Simulation summary

According to PBEsol, the (110) surface of Co2NiGa3 (space group P4/mmm) (7.9 Å film) has a work function Φ of 4.91 eV.
According to PBEsol, Hf$_2$CoNi$_6$(001) (space group C2/m) (film thickness 11.9 Å) has a work function Φ of 5.00 eV.
At the PBEsol level, Sc$_3$Pt$_2$Sn$_3$(10$\bar{1}$0) (space group P$\bar{6}$2m) (film thickness 12.8 Å) shows a work function Φ of 3.88 eV.
At the r2SCAN level, a (100)-oriented slab of MgLaIrGe$_2$ (approx. thickness 12 Å, Sc instead of the outermost La) shows a work function Φ of 3.97 eV.
According to vdW-DF2, MgGa(11$\bar{2}$0) (space group P$\bar{6}$m2) (film thickness 9.5 Å) has a work function Φ of 3.69 eV.
According to r2SCAN+SOC, the (112̄0) Ti₄InSiC₂ surface (space group No. 187) (7.7 Å film) has a work function Φ of 3.35 eV.
According to PBEsol+D3, CuAl$_5$(101) (space group P4/mmm) (film thickness 13.6 Å) has a work function Φ of 4.03 eV.
According to HSE06, a (111) film of Hf2Co6B (about 9 Å thick (on the ordered crystal's own axes)) (remark: doubtful) has a work function Φ of 4.26 eV.
At the LDA level, Ca$_2$Pd$_6$Sb(100) (space group C2/m) (film thickness 9.5 Å) shows a work function Φ of 3.89 eV.
According to r2SCAN, Ga$_3$Bi(10$\bar{1}$0) (space group P6$_3$/mmc) (film thickness 11.4 Å) has a work function Φ of 4.17 eV.
According to HSEsol, Ti$_2$CuH$_2$(100) (space group I4/mmm) (film thickness 7.8 Å) has a work function Φ of 3.72 eV.
At the r2SCAN level, the (100) surface of Zr3SiO (space group Cmcm) (5.2 Å film) shows a work function Φ of 3.27 eV.
According to r2SCAN, a sheet of Zr2TiPdTe8 (space group Pm) (2 layers) has a work function Φ of 4.82 eV.
According to r2SCAN, a (10-11) film of Fe4Ni (about 8 Å thick ({733} on the underlying cubic axes), with Ru for the outermost Fe) has a work function Φ of 4.48 eV.
According to SOGGA, YCoAl$_2$(001) (space group Cmcm) (film thickness 3.5 Å) has a work function Φ of 3.61 eV.
According to r2SCAN, Mg$_4$TiPt$_5$(110) (space group P4/mmm) (film thickness 6.2 Å) has a work function Φ of 4.25 eV.
At the HSE06 level, Zn$_2$InSb$_2$(11$\bar{2}$0) (space group P$\bar{3}$m1) (film thickness 8.6 Å) shows a work function Φ of 4.75 eV.
According to PBEsol, Ti$_5$RhCo$_4$(101) (space group P4/mmm) (film thickness 11.5 Å) has a work function Φ of 4.10 eV.
According to HSE06, a (100)-oriented slab of Sr$_4$Sb$_2$N (approximately 10 Å thick, indexed in the ordered unit cell, with Bi on the outermost Sb sites) has a work function Φ of 3.83 eV.
At the TM level, the (110) surface of HfPd2Au (space group P4/mmm) (4.8 Å film) shows a work function Φ of 4.49 eV.
At the r2SCAN+SOC level, Zr$_2$ZnN(11$\bar{2}$0) (space group R$\bar{3}$m) (film thickness 8.1 Å) shows a work function Φ of 3.15 eV.
According to HSE06, BaPt$_3$(11$\bar{2}$0) (space group R$\bar{3}$m) (film thickness 4.5 Å) has a work function Φ of 4.33 eV.
According to HSE06, Nb$_3$V$_3$Pt$_2$(10$\bar{1}$0) (space group R32) (film thickness 6.1 Å) has a work function Φ of 4.01 eV.
At the PBEsol level, neptunium(III) iodide(0001) (space group P6$_3$/m) (film thickness 6.8 Å) (remark: not the ground state; doubtful) shows a work function Φ of 4.79 eV.
According to r2SCAN+D3(BJ)-ATM+SOC, V$_5$Ge(100) (space group Cmmm) (film thickness 6.2 Å) has a work function Φ of 4.91 eV.
At the GAM level, the (001) surface of Zr2Sn (space group I4/mmm) (14.3 Å film) shows a work function Φ of 3.39 eV.
According to r2SCAN, TiTaSb(100) (space group I4/mmm) (film thickness 8.0 Å) has a work function Φ of 4.29 eV.
At the HSE06 level, Nb$_5$Ge(010) (space group Cmmm) (film thickness 13.5 Å) shows a work function Φ of 5.02 eV.
At the LDA level, the (100) surface of Au2ZnAl2 (space group Pmmn) (10.7 Å film) shows a work function Φ of 4.85 eV.
At the vdW-DF3-opt1 level, TiCoGe(10$\bar{1}$0) (space group P6$_3$mc) (film thickness 13.7 Å) shows a work function Φ of 4.89 eV.
At the r2SCAN+D3(BJ)-ATM+SOC level, Ta$_2$Au(010) (space group Fmmm) (film thickness 10.6 Å) shows a work function Φ of 4.54 eV.
According to vdW-DF3-opt1, a (100)-oriented slab of ZrIn$_3$ (approx. thickness 11 Å, Pb instead of the outermost In) has a work function Φ of 4.03 eV.